crystal  system  functional  remark  transition-state energy relative to that on the clean surface, both referenced to the gas phase [eV]
the reaction HCOOH* → HCO* + OH* on Ir(111) precovered with 1.9 hfac per nm²  1.61 nm² cell, hfac: hexafluoroacetylacetonate  r2SCAN+rVV10//rev-vdW-DF2  the same calculation in rev-vdW-DF2 missed its lab check on clean surfaces' barriers; the clean surface's cell may differ in width  -0.03
N2H4* → NH2NH* + H* on Cp-precovered Rh(111) (1.3 Cp/nm²)  1.57 nm² cell  optB88-vdW//rev-vdW-DF2  the same calculation in rev-vdW-DF2 missed its lab check on clean surfaces' barriers; the clean surface's cell may differ in width  0.17
reaction Ru(tmm)(CO)3* → Ru(CO)3* + tmm* on Ru(10-15) precovered with 8.9 CO per nm²  1.69 nm² cell, tmm: trimethylenemethane  optB88-vdW//rev-vdW-DF2  the same calculation in rev-vdW-DF2 missed its lab check on clean surfaces' barriers; the saddle has no imaginary mode on a rigid slab; the clean surface's value is doubtful  2.42
the reaction HCOOH* → COOH* + H* on Mo(110) precovered with 1.1 PhMe per nm²  1.75 nm² cell  RPBE//rev-vdW-DF2  the barrier may be too high, as the path starts above the reactants' lowest state; the clean surface's cell may differ in width  -0.02
reaction SiH3N(CH3)2* → N(CH3)2* + SiH3* on Si-terminated C54-TiSi2(111) precovered with 5.9 I per nm²  1.36 nm² cell  RPBE//rev-vdW-DF2  the layer has a lower arrangement that the search missed; the surface itself rearranges; it binds differently on the clean surface; the clean surface's value is doubtful  1.61
SiH4* → SiH3* + H* on Co/Si-terminated CoSi(100) with 3.4 preadsorbed CO per nm²  1.17 nm² cell  RPBE//rev-vdW-DF2  the clean surface's value is doubtful  0.02